DFT results

crystal	space group	system	theory	remark	result
NbMo2Pt2Si6	Cm	-	r2SCAN	-	lattice constant a 8.851 Å; lattice constant b 3.322 Å; lattice constant c 11.14 Å; density 8.818 g/cm³; mean distance to the nearest neighbour 2.502 Å; β of the conventional cell 104.1 °
CaLa2CoBi intermetallic	P4/mmm	-	r2SCAN	-	lattice constant a 5.098 Å; lattice constant c 5.609 Å
ordered Ga0.7Al0.3	P-1	-	PBEsol	doubtful: the cell's symmetry or starting geometry may have kept it from a lower structure	lattice constant a 2.878 Å; lattice constant b 5.690 Å; lattice constant c 10.60 Å
Ga5N2As2Sb	R3m	-	r2SCAN	-	lattice constant a 3.742 Å; lattice constant c 46.91 Å; density 5.676 g/cm³; mean distance to the nearest neighbour 2.200 Å; shortest distance between two atoms 1.939 Å
LaRhGe2	Cmcm	-	r2SCAN	-	lattice constant a 4.401 Å; lattice constant b 17.28 Å; lattice constant c 4.352 Å
Ca2ZnNSb	P4/mmm	-	r2SCAN	-	lattice constant a 5.006 Å; lattice constant c 4.027 Å
anticotunnite Li2O	-	point defect P_O, 6.25% P	r2SCAN	-	lattice constant a 5.179 Å; lattice constant b 3.147 Å; lattice constant c 6.009 Å; mean distance from the doped site to its 7 nearest neighbours 2.337 Å; change in volume per atom 7.872 %
Sr2Zn4AlSn3	P-4m2	Y substituting for Sr, 1 in 8	r2SCAN	-	lattice constant a 4.492 Å; lattice constant c 11.37 Å; mean distance from the doped site to its 16 nearest neighbours 3.498 Å; change in volume per atom -1.040 %
CsGdCdSe3 (cesium gadolinium cadmium selenide)	Cmcm	point defect Bi_Cd, 1 in 6	PBEsol	-	lattice constant a 4.334 Å; lattice constant b 15.90 Å; lattice constant c 11.04 Å; mean distance from the doped site to its 4 nearest neighbours 2.797 Å; change in volume per atom 2.299 %
UReB3 (uranium rhenium boride)	P6_3/mmc	point defect Sr_U, 1 in 6	r2SCAN	-	lattice constant a 5.095 Å; lattice constant c 5.104 Å; mean distance from the doped site to its 12 nearest neighbours 2.721 Å; change in volume per atom 1.464 %
rhombohedral graphite (C)	R-3m	point defect P_C, 1 in 64	r²SCAN+rVV10	-	lattice constant a 2.467 Å; lattice constant c 10.31 Å; mean distance from the doped site to its 3 nearest neighbours 1.691 Å; change in volume per atom 4.367 %
CdZn5Te6 (cadmium zinc telluride)	P-4m2	point defect Ga_Zn (site 3 of 3), 1 in 10	r2SCAN	-	lattice constant a 4.403 Å; lattice constant c 18.68 Å; mean distance from the doped site to its 4 nearest neighbours 2.776 Å; change in volume per atom 1.781 %